First-principles data

| crystal | system | theory | remark | nuclear quadrupole coupling constant C_Q of ²H [MHz] | asymmetry parameter of the nuclear quadrupole interaction |
|---|---|---|---|---|---|
| amorphous indium-zinc oxide (2:1 In:Zn) | H atom (of a hydroxyl; nearest O at 0.995 and 1.73 Å; its O has Zn at 2.06 Å (which has 4 O), In at 2.19 Å (6 O)) at interstitial H (charge -1; as a hydroxyl; nearest metals Zn at 2.4 Å, In at 2.8 Å, In at 2.9 Å, In at 3.0 Å and In at 3.1 Å) | LAK on r2SCAN geometries | such values missed their lab check, which had only other elements; a learned potential made the glass; metals trap two of the electrons, and in HSE06 such forms are almost never as stable as charge +1 | 0.206 | 0.03 |
| amorphous gallium-zinc oxide (1:5 Ga:Zn) | H atom (of a hydroxyl; nearest O at 0.975 and 2.20 Å; its O has Zn at 1.94 Å (which has 4 O), Zn at 2.02 Å (4 O), Zn at 2.12 Å (4 O)) at an O vacancy holding two H (charge +2; as one H on metal and a hydroxyl; the missing O was bonded to 1 Ga and 3 Zn; nearest metals Ga at 1.7 Å, Zn at 2.1 Å, Zn at 2.1 Å, Zn at 2.3 Å and Zn at 3.4 Å) | HSE06 on r2SCAN geometries | such values missed their lab check, which had only other elements; a learned potential made the glass | 0.270 | 0.04 |
| amorphous indium gallium zinc oxide with an atomic ratio of In:Ga:Zn = 3:1:1 | H atom (neighbours In at 1.89 Å (which has 5 O), In at 2.20 Å (5 O); nearest O at 2.53 and 2.66 Å) at interstitial H (charge -1; as H on metal; nearest metals In at 1.9 Å, In at 2.2 Å, Ga at 2.8 Å, Zn at 2.9 Å and In at 2.9 Å) | HSE06 on r2SCAN geometries | such values missed their lab check, which had only other elements; a learned potential made the glass; usually not the lowest form at this charge | 0.032 | 0.52 |
| amorphous indium gallium zinc oxide with an atomic ratio of In:Ga:Zn = 1:3:2 | H atom (of a hydroxyl; nearest O at 0.987 and 1.90 Å; its O has Zn at 2.08 Å (which has 4 O), Zn at 2.08 Å (4 O), In at 2.17 Å (6 O)) at interstitial H (charge +1; as a hydroxyl; nearest metals Zn at 2.5 Å, Zn at 2.5 Å, In at 2.6 Å, In at 2.7 Å and In at 2.8 Å) | LAK on r2SCAN geometries | such values missed their lab check, which had only other elements; a learned potential made the glass | 0.227 | 0.02 |
| amorphous indium-gallium oxide (1:5 In:Ga) | H atom (neighbours Ga at 1.58 Å (which has 3 O); nearest O at 2.62 and 2.67 Å; H at 2.23 Å) at an O vacancy holding two H (charge 0; as two H on metals; the missing O was bonded to 3 Ga; nearest metals Ga at 1.9 Å, Ga at 2.0 Å, Ga at 2.1 Å, Ga at 3.7 Å and Ga at 3.9 Å) | HSE06 on r2SCAN geometries | such values missed their lab check, which had only other elements; a learned potential made the glass | 0.072 | 0.13 |
| amorphous indium-zinc oxide (5:1 In:Zn) | H atom (of a hydroxyl; nearest O at 0.988 and 1.88 Å; its O has In at 2.23 Å (which has 5 O), In at 2.23 Å (5 O), In at 2.27 Å (6 O)) at interstitial H (charge +1; as a hydroxyl; nearest metals In at 2.6 Å, In at 2.8 Å, In at 2.9 Å, In at 2.9 Å and In at 3.1 Å) | r2SCAN | such values missed their lab check, which had only other elements; a learned potential made the glass | 0.227 | 0.02 |